Simulation summary

| Compound | System | Theory | Remark | Result |
|---|---|---|---|---|
| antipolar orthorhombic (Pbca) Hf$_{0.5}$Zr$_{0.5}$O$_{2}$ where W fills 12.5% and charge-compensating vacancies fill 6.25% of the cation sites | unstressed, disorder represented by a single Zr$_{14}$Hf$_{12}$W$_{4}$O$_{64}$ quasirandom cell | HSE06 on r2SCAN+rVV10 geometries | not checked against measurements; the polar phase is strongly distorted | relative energy with respect to the ferroelectric Pca2_1 phase 38.2 meV per formula unit |
| SiOCH model surface of methylated a-SiO$_{2}$ (2.8 Si-CH$_{3}$/nm², 1.4 OH/nm²) | reaction O-H* + PH3 → O-PH2* + H2, supercell area 1.45 nm², p$_{gas}$ = 10 Pa | transition-state theory on rev-vdW-DF2//r2SCAN+rVV10 | this method missed its lab check on sticking probabilities; one patch of a glass that a learned potential made; the slab may have a lower form | Arrhenius activation energy E$_{a}$ with the adsorbed state as initial state, T = 250 °C 2.76 eV; log10(k/s⁻¹) from the adsorbed state at 250 °C -15.4; log10(k$_{rev}$/s⁻¹) at 250 °C -12.8; lg of the reactive collision probability at the surface at 250 °C -27.0 |
| a-InGaZnO$_{4}$ obtained at a quenching rate of 3 K ps⁻¹ | In atom (neighbours O at 2.08, 2.11, 2.21, 2.25, 2.42 and 2.46 Å; nearest metal Ga at 3.18 Å; 5.35 Å from the defect) at an O vacancy (charge +1; the missing O was bonded to 2 In, 1 Ga and 1 Zn; nearest metals Zn at 1.8 Å, In at 2.0 Å, Ga at 2.1 Å, In at 3.1 Å and Ga at 3.6 Å) | LAK on r2SCAN geometries | not checked against measurements; a learned potential made the glass; it may ionize in a larger cell; the isotropic part lacks core polarization; this form is never the stable one in HSE06 | isotropic part of the ¹¹⁵In hyperfine tensor 92.0 MHz; smallest-magnitude eigenvalue of the In-115 hyperfine matrix 90.0 MHz; intermediate-magnitude principal value of the ¹¹⁵In hyperfine tensor 90.0 MHz; ¹¹⁵In A-tensor principal value (largest by absolute value) 95.0 MHz |
| SiHCl$_{3}$ adsorbed on fluorinated β-Ga$_{2}$O$_{3}$(010) with 2.9 terminal and 8.7 bridging F per nm² | coverage 0.73 per nm², reacted: split into SiHFCl2 (with F from the surface, on Ga) and Cl (on Ga), 1 Si-Cl bond opened | HSE06-D3//r2SCAN+rVV10 | not checked against measurements; the surface is metastable, as it has a lower form; other products may be lower | E$_{ads}$ for reactive adsorption from the gas phase (negative if exothermic) -1.60 eV |
| reactant complex of the gas-phase reaction CH3C(O)OH + SiH(OSiH3)3 → H2 + Si(OSiH3)3(OC(O)(CH3)) | singlet; second reactant: a molecular model of a hydride; surface modeled: silica | ωB97M-V//ωB97X-D3(BJ) | not checked against measurements | H$_{rel}$ (298 K, separated reactants as zero) -32.3 kJ mol⁻¹ |
| uncovered Ir(111) surface | etch step HF(g) → F (on 1 Ir) + H (on 1 Ir) (HF breaking its H-F bond), 1.02 nm^2 surface supercell | transition-state theory on r2SCAN+rVV10 | not checked against measurements | log10 of the rate of passing over the activation barrier in s⁻¹ per available site, gas reactant at 1 Torr, 25 °C -0.2; log10 of the rate of passing over the activation barrier in s⁻¹ per available site, gas reactant at 1 Torr, 250 °C 1.1; log10 of the rate of passing over the activation barrier in s⁻¹ per available site, gas reactant at 1 Torr, 600 °C 2.0; log10 of the unimolecular rate constant in s⁻¹ at 25 °C, adsorbed state to transition state 4.5; log10 of the unimolecular rate constant in s⁻¹ at 250 °C, adsorbed state to transition state 7.2 |
| bare Mo(110) vs. AlN(0001) with every outermost Al atom capped, NH$_{2}$:NH$_{3}$ = 3:1 | initial uptake of MoOCl4 with no inhibitor, precursor pressure at the surface 10 Pa | transition-state theory on r2SCAN+rVV10 (no better than guessing on published processes) | this method missed its lab check on sticking probabilities; first steps on ideal surfaces, not a film's selectivity; this approach missed its lab check on selectivity; uptake on Mo(110) may be too high | log10[uptake rate on Mo(110) / uptake rate on AlN] at 250 °C 4.1; log10[uptake rate on Mo(110) / uptake rate on AlN] at 400 °C 4.3; log10[uptake rate on Mo(110) / uptake rate on AlN] at 550 °C 4.3 |
| tetragonal (P42/nmc) Hf0.5Zr0.5O2 with Y on 6.25% of the cation sites, Gd on 6.25% of the cation sites and compensating vacancies on 3.12% of the O sites | stress-free, one quasi-random Hf14Zr14Y2Gd2O62 cell | r2SCAN+rVV10 | the tetragonal cell is distorted, and is tetragonal only on average; nearer to cubic than to tetragonal | average effective coordination number of Y 7.9; mean bond distance of Y to its bonded neighbours 2.323 Å; average effective coordination number of Hf 6.7; mean bond distance of Hf to its bonded neighbours 2.133 Å; average effective coordination number of Zr 7.0; mean bond distance of Zr to its bonded neighbours 2.167 Å |
| O vacancy with added NH near the interface of amorphous Al$_{2}$O$_{3}$ on amorphous InGaZn$_{4}$O$_{7}$ | z = 0.1 Å into amorphous Al$_{2}$O$_{3}$, with z = 0 at interface 1 | r²SCAN | one site in one model; a nearby site is lower; a lower state of another sort isn't counted; a lower structure may be missing; includes a wider rearrangement of the stack; not checked against measurements | binding energy of NH at the defect relative to a free NH radical (positive if bound), same charge +2 before and after 2.91 eV; E$_{bind}$(NH) (relative to the isolated radical, Fermi energy at the VBM of amorphous InGaZn$_{4}$O$_{7}$, positive if exothermic) 2.91 eV |
| gaseous WF5Cl | name: chloropentafluorotungsten | B2GP-PLYP-D3(BJ)//ωB97X-D3(BJ) | not checked against measurements | first vertical ionization energy 12.85 eV; IP_ad 11.60 eV; vertical EA 2.92 eV; EA (adiabatic) 3.34 eV; anion vertical electron detachment energy (VEDE) 3.71 eV |
| magnesium- and tantalum-codoped wurtzite AlN, with 33.3% and 16.7% of cation sites occupied, respectively | zero stress, single Al$_{24}$Mg$_{16}$Ta$_{8}$N$_{48}$ SQS, homogeneous polarization switching via the nonpolar h-BN-like phase | r2SCAN+rVV10 | - | average displacement of the anions with respect to the cations 1.048 Å; average effective charge carried by an anion during switching -3.07 e |
| the reaction Ta(CH3)3Cl2(g) + 2 SiCl4(g) + 13/2 H2(g) → TaSi2(s) + 3 CH4(g) + 10 HCl(g) | - | r2SCAN+rVV10//rev-vdW-DF2 | this method missed its lab check, putting depositions too far uphill | electronic reaction energy ΔE$_{r}$ 4.06 eV; reaction free energy at 200 °C with each gas at 1 bar 1.98 eV; reaction free energy at 300 °C with each gas at 1 bar 1.49 eV; reaction free energy at 400 °C with each gas at 1 bar 1.02 eV |